DFT results

| Formula | Symmetry | Theory | Volume per atom [Å³ per atom] |
|---|---|---|---|
| rhombohedral Hf2NO | R-3m, #166 | DFT-PBEsol | 11.4 |